Within HSE06, tetragonal AuCu2GeTe4 (I-42m) is found to have a N(E) within ~0.4 eV of EF of 0.380 states/eV per atom.